Calculated properties

DFT (PBEsol) predicts that MnPtCo4 (Cmmm, No. 65) (remark: without LO-TO splitting) has a highest zone-center phonon of 281 cm-1. PET-OMAD-S (machine-learned potential) predicts that KBe4As3 (P4/mmm) has an elastic constant C44 of 24.84 GPa, a Poisson's ratio (Hill average) of 0.230, a longitudinal speed of sound in a polycrystal of 4.921 km/s, a transverse speed of sound in a polycrystal of 2.916 km/s and an elastic Debye temperature of 374.8 K. r2SCAN meta-GGA predicts that Na4GaCl5 (C2/m) has a volume of 23.0 Å³/atom. DFT (PBEsol) predicts that W3Mo5 (Imm2) (remark: without LO-TO splitting) has a highest zone-center phonon of 266 cm-1. r2SCAN meta-GGA gives CrFe3Se4 (P-43m) a computed band gap of 0.00 eV. MACE-MPA-0 (machine-learned potential) gives Cu3AsS4 (P-43m) (-2.4% biaxial strain in the (001) plane) an energy relative to the unstrained cell of 4.078 meV/atom and a mean in-plane stress, positive in tension of -1.457 GPa. TM gives Au3AgSn3 (Cm, No. 8) (+1% biaxial strain parallel to (100)) a computed band gap of 0.00 eV. rev-vdW-DF2 gives Bi2SSeTe (Pm, No. 6) a formation energy of -0.37 eV/atom.